First-principles data

When substitutional Mg on the Sc site at the Σ5 (210)[001] symmetric tilt grain boundary in L1₂-ordered Al<sub>3</sub>Sc (substituting on the most compressed Sc site, one solute atom per 1.12 nm²) is calculated with DFT (r2SCAN) (remark: not checked against measurements), the energy change on moving the solute from a substitutional site in bulk Al<sub>3</sub>Sc to the segregation site is -0.32 eV.